{"formula": "VPtSi", "case": "(110)-cut slab, with a thickness of about 8 Å, orientation given in the ordered crystal's own axes", "xc": "RPBE", "E_vac − EF [eV]": 4.41}
{"formula": "WRuO4", "sg": "Cmmm", "case": "(010) face, thickness t = 3.4 Å", "xc": "PBE", "E_vac − EF [eV]": 5.83}
{"formula": "PdCu3As2", "sg": "P-4m2", "case": "(001) face, thickness t = 11.8 Å", "xc": "PW91", "E_vac − EF [eV]": 4.55}
{"formula": "NbSTe", "sg": "R3m", "case": "nanosheet, 3-layer slab", "xc": "PBE+D3(BJ)", "remark": "doubtful", "E_vac − EF [eV]": 4.90}
{"formula": "CeIr2P2", "sg": "P4/nmm", "case": "(100) face, thickness t = 4.1 Å", "xc": "PBEsol", "E_vac − EF [eV]": 4.35}
{"formula": "Ta2WSi6", "case": "(001)-cut slab, t_film ≈ 13 Å, surface ∥ parent {0001}_hex, V replacing the outermost Ta", "xc": "revPBE", "E_vac − EF [eV]": 4.10}
{"formula": "CsCl-type AlRu", "case": "(110) face, thickness t = 4.2 Å", "xc": "PBE", "E_vac − EF [eV]": 4.69}
{"formula": "Hf2SSe2Te", "sg": "Cm", "case": "nanosheet, thickness 1 layer", "xc": "rev-vdW-DF2", "E_vac − EF [eV]": 5.01}
{"formula": "WMo3Se2Te6", "case": "V_Mo× center (next to 2 Mo, 1 Se and 5 Te) in a sheet, periodic cell with 24 atoms", "xc": "r2SCAN", "remark": "doubtful", "E_vac − EF [eV]": 5.16}
{"formula": "CoFe", "sg": "R-3m", "case": "(11-20) face, thickness t = 3.8 Å", "xc": "PBE", "E_vac − EF [eV]": 4.19}
{"formula": "AgAs2", "sg": "Pnnm", "case": "(001) surface, 9.1 Å film", "xc": "PBEsol", "E_vac − EF [eV]": 4.30}
{"formula": "Ti3NbAl2C2", "sg": "P3m1", "case": "(11-20) surface, 7.7 Å film", "xc": "r2SCAN", "E_vac − EF [eV]": 3.25}
{"formula": "MgCdZnO3", "sg": "P2_1/m", "case": "(100) face, thickness t = 16.4 Å", "xc": "r2SCAN", "E_vac − EF [eV]": 5.00}
{"formula": "CdSnAs2", "sg": "R-3m", "case": "(11-20) face, thickness t = 6.0 Å", "xc": "RPBE", "E_vac − EF [eV]": 3.99}
{"formula": "InBi", "sg": "P4/nmm", "case": "(001) face, thickness t = 9.8 Å", "xc": "PBEsol", "E_vac − EF [eV]": 4.44}
{"formula": "Zr2NbCN2", "sg": "Imm2", "case": "(010) face, thickness t = 9.0 Å", "xc": "LDA", "E_vac − EF [eV]": 3.08}
{"formula": "C54-TiSi2", "case": "(001) face, thickness t = 6.4 Å", "experiment": "TiSi2 (Fddd): work function = 3.95 eV", "xc": "PBEsol", "E_vac − EF [eV]": 3.85}
{"formula": "LiTiO2", "case": "(001) film, about 8 Å thick, with In for the outermost Ti", "xc": "r2SCAN", "E_vac − EF [eV]": 3.76}
{"formula": "PbSiGe2", "sg": "R3m", "case": "(11-20) face, thickness t = 6.3 Å", "xc": "PBE", "E_vac − EF [eV]": 4.64}
{"formula": "AgAl", "sg": "I4_1/amd", "case": "(001) face, thickness t = 12.5 Å", "xc": "WC", "E_vac − EF [eV]": 4.55}
{"formula": "C49 ZrSi2", "case": "(001) face, thickness t = 9.2 Å", "experiment": "ZrSi2 (Cmcm): work function = 3.9 eV (approximate mid-value of reported values)", "xc": "LDA", "E_vac − EF [eV]": 4.61}
{"formula": "PtNiSi2", "sg": "Pmc2_1", "case": "(010) face, thickness t = 17.6 Å", "xc": "r2SCAN", "E_vac − EF [eV]": 4.71}
{"formula": "FeAl", "sg": "Pm-3m", "case": "(110) face, thickness t = 10.1 Å", "xc": "PW91", "E_vac − EF [eV]": 4.61}
{"formula": "B20 MnGe", "case": "(001) face, thickness t = 9.4 Å", "xc": "PBE", "E_vac − EF [eV]": 4.16}
{"formula": "body-centered cubic V", "case": "(110) face, thickness t = 8.4 Å", "experiment": "V (Im-3m): work function = 4.1 eV (W0 in W = W0 + alpha T, extrapolated to 0 K, thermionic emission)", "xc": "vdW-DF-C09", "E_vac − EF [eV]": 4.49}
{"formula": "TiNbGe4", "sg": "F222", "case": "(110) surface, 4.3 Å film", "xc": "PBEsol", "E_vac − EF [eV]": 4.41}
{"formula": "TiNbO4", "sg": "Cmmm", "case": "(010) face, thickness t = 10.1 Å", "xc": "RPBE", "E_vac − EF [eV]": 3.92}
{"formula": "GaAlO3", "sg": "R3m", "case": "nanosheet, 3-layer slab", "xc": "LDA", "remark": "doubtful", "E_vac − EF [eV]": 4.61}
{"formula": "ordered Zr0.25Ti0.75N", "sg": "C2/m", "case": "(010) face, thickness t = 4.6 Å", "xc": "r2SCAN+D3(BJ)", "E_vac − EF [eV]": 2.94}
{"formula": "PdNiGaAl", "sg": "P4mm", "case": "(110) surface, 4.2 Å film", "xc": "PBEsol", "E_vac − EF [eV]": 4.84}
{"formula": "ScAuGe", "sg": "P6_3mc", "case": "(11-20) face, thickness t = 6.5 Å", "xc": "r2SCAN+SOC", "remark": "doubtful: the cells may differ in a second way, such as a distortion that only some of them made, so their differences needn't come from the stated change", "E_vac − EF [eV]": 4.48}
{"formula": "Mg3Au", "case": "(0001) film, about 8 Å thick, with Mn for the outermost Mg", "xc": "PBE", "E_vac − EF [eV]": 3.66}